First-principles data

ZnAgMg (No. 107) by LDA => average volume per atom 16 Å³/atom
Fe2NiTe3 (R-3c) by SevenNet-0 (machine-learned potential) (remark: doubtful: the cell and its end members may not have kept one structure) => energy relative to the composition-weighted average of FeTe and NiTe in their P63/mmc forms -7.615 meV per atom
Al5N2P2Sb (No. 160), +2.25% uniaxial strain along [11-20] by HSE12s => calculated bandgap energy 0.0 eV
HfNa2Cs2Se3S (No. 1) by PBEsol => harmonic average of the effective mass of holes over crystal directions 2.225 m_0, Hill shear modulus 4.36 GPa, Young's modulus E in the Hill approximation 11.35 GPa, polycrystalline Poisson's ratio ν (Hill average) 0.303, v_L (polycrystal) 2.014 km s⁻¹
ordered CdS0.75Se0.125Te0.125 (No. 160), +2% uniaxial strain along [0001], other dimensions held by r2SCAN => average nearest-neighbor distance 2.594 angstrom, shortest Se–neighbor distance in the first coordination shell 2.645 angstrom, largest Se–ligand distance in the first coordination shell 2.657 angstrom
calcium iodide (No. 166) by r2SCAN+D3(BJ) => calculated bandgap energy 3.9 eV; vs experimental value: CaI2 (P-3m1): band gap = 6.0 eV
Pt2Cu5Ni (I4/mmm), -1% biaxial strain in the (100) plane by HSE06 (remark: doubtful: the average over energy may be far from the value at the Fermi level itself, and can even change the other way) => average DOS within approximately ±0.2 eV of the Fermi level 0.356 states/eV per atom
ScNaSSe (No. 156) by DD-RSH-CAM => calculated minimum direct band gap 3.890 eV